DFT results

When the 193Ir nuclear gamma resonance (NGR) spectrum of MgIr₄Zn₂Sn (space group P4/mmm) is calculated with r²SCAN, the Ir Mössbauer isomer shift with respect to iridium metal is -1.14 mm/s.

When RhPt₁₂In₃ (space group P4/mmm) is calculated with r²SCAN, the shear modulus is 66.3 GPa, the elastic modulus (E) is 181 GPa, the negative ratio of transverse to axial strain is 0.37, the ρ_calc is 18.2 g/cm3, the inverse volume compressibility is 228 GPa and the universal anisotropy is 0.29.